Simulation summary

InPu [#123], (110) facet, 13.2 Å film
functional: DFT-LDA
total magnetic moment per atom: 2.8 Bohr magnetons per atom

Mg2CdSe3 [Cc], (010) surface, 12.7 Å film
functional: GGA-PBEsol
electron affinity χ: 4.1 eV

Mg3Zn5S3O2SeTe2 [Pmm2]
functional: MACE-MPA-0 (machine-learned potential)
bulk modulus B_0: 56 GPa

Co3Fe2Mn [#65], (010) facet, 6.0 Å film
functional: r²SCAN
total magnetic moment per atom: 2.4 Bohr magnetons per atom

Co9Ti2W [#160], neutral Ti-on-Co antisite (site 2 of 3), 36-atom cell
functional: MS-PBEl
DOS near E_F (about ±0.4 eV): 0.783 states/eV per atom

Rh2ScSn [#123]
functional: HSE
bulk modulus B_0: 171 GPa

Cu7LaO12 [#204], Cd substituting for Cu (6-fold site), 1 in 14
functional: r²SCAN+rVV10+SOC
remark: doubtful: it includes the strain energy of another functional's geometry
energy of substitution: 0.1 eV

Ba2S6SiSn [#5]
functional: MACE-MPA-0 (machine-learned potential)
θ_D from the mean sound velocity: 182.7 K

Al2Ga6NP7 [#160], Te substituting for P (site 3 of 7), 1 in 21
functional: r²SCAN
unit cell dimension a: 3.817 Å
c: 74.72 Å
average nearest-neighbor distance at the 4-coordinate dopant site: 2.643 Å
relative variation of the volume per atom: 2.222 %

CdK2P2Rb2 [#166], (11-20) facet, 8.7 Å film
functional: GGA-PBEsol
electron affinity χ: 2.4 eV

Cd5S3SeTe [#44], (100) facet, 8.5 Å film
functional: HSE
mean nearest-neighbour distance: 2.540 Å
slab thickness d between the centres of the outermost atoms: 7.537 Å
minimum nearest-neighbour distance: 2.483 Å

N6Sr [#70], (010) facet, 5.7 Å film
functional: DFT-LDA
calculated direct gap E_g,dir: 3.987 eV